First-principles data

[r²SCAN] Sc2CuAsS2 in I-4m2: direction-averaged hole mass m_h (harmonic mean) = 1.243 m₀
[r²SCAN] Au2BaO2 in I4_1/amd: direction-averaged hole mass m_h (harmonic mean) = 0.470 m₀
[r²SCAN] SnZnCuNaSe4 in I-4: direction-averaged hole mass m_h (harmonic mean) = 0.332 m₀
[HLE17] MgCa2Se3 in P-3m1: direction-averaged hole mass m_h (harmonic mean) = 0.554 m₀
[r²SCAN] BeCu2BrCl3 in Cm: direction-averaged hole mass m_h (harmonic mean) = 1.940 m₀, maximum phonon frequency at Γ (simulation cell) = 530.5 cm-1, formation energy referenced to the I-42m phases of BeCu2Cl4 and BeCu2Br4 = 2.453 meV/atom
[r²SCAN] Y2CS in P6_3/mmc: direction-averaged hole mass m_h (harmonic mean) = 0.394 m₀
[GGA-PBEsol] Mg4TeS3 in Cm (remark: doubtful): direction-averaged hole mass m_h (harmonic mean) = 0.611 m₀
[r2SCAN-L] Al4PAs3 in P-4m2: direction-averaged hole mass m_h (harmonic mean) = 0.298 m₀
[r2SCAN+D3(BJ)-ATM+SOC] K2ThSb2 in P-3m1: direction-averaged hole mass m_h (harmonic mean) = 0.449 m₀
[TASK] Mg4STe3 in Cm: direction-averaged hole mass m_h (harmonic mean) = 0.590 m₀
[mBJ] As3PTe6 in Cm (remark: doubtful): direction-averaged hole mass m_h (harmonic mean) = 0.178 m₀
[r2SCAN+SOC] CdZn3Se3Te in Cm: direction-averaged hole mass m_h (harmonic mean) = 0.266 m₀
[r²SCAN] Al2InSc3N6 in Pmmm: direction-averaged hole mass m_h (harmonic mean) = 0.400 m₀
[GGA-PBEsol] Mg3HgSTe3 in P3m1: direction-averaged hole mass m_h (harmonic mean) = 0.206 m₀, Hill shear modulus = 12.32 GPa, VRH Young's modulus = 33.54 GPa, elastic modulus C11 = 58.35 GPa, elastic modulus C12 = 33.66 GPa
[GGA-PBEsol] KSePS in Cc: direction-averaged hole mass m_h (harmonic mean) = 1.564 m₀, Hill shear modulus = 5.55 GPa, VRH Young's modulus = 14.42 GPa, maximum phonon frequency at Γ (simulation cell) = 548.6 cm-1, Voigt-Reuss-Hill Poisson ratio ν_VRH = 0.299, longitudinal sound velocity v_l (polycrystalline) = 2.692 km s⁻¹
[rVV10] VMg2I6 in P-31m (remark: doubtful): direction-averaged hole mass m_h (harmonic mean) = 2.107 m₀
[GGA-PBEsol] GaKH2 in Cmcm (remark: doubtful): direction-averaged hole mass m_h (harmonic mean) = 0.292 m₀
[LDA] HgCd2S2Se in P1: direction-averaged hole mass m_h (harmonic mean) = 0.559 m₀
[LAK] Cs4GaBr5 in I4 (remark: doubtful): direction-averaged hole mass m_h (harmonic mean) = 2.832 m₀
[vdW-DF2] Rb5CsCl2Br4 in C2/m: direction-averaged hole mass m_h (harmonic mean) = 1.750 m₀, formation energy referenced to the Immm phases of Cs3ClBr2 and Rb3ClBr2 = 2.832 meV/atom
[LDA] RuTiLiSb in F-43m: direction-averaged hole mass m_h (harmonic mean) = 0.788 m₀
[GGA-PBEsol] Li2SiSSe2 in Imm2: direction-averaged hole mass m_h (harmonic mean) = 0.710 m₀
[r²SCAN] SnIn2Al2O8 in C2/m (remark: doubtful): direction-averaged hole mass m_h (harmonic mean) = 3.970 m₀
[TM] InSc2YN4 in R3m: direction-averaged hole mass m_h (harmonic mean) = 0.420 m₀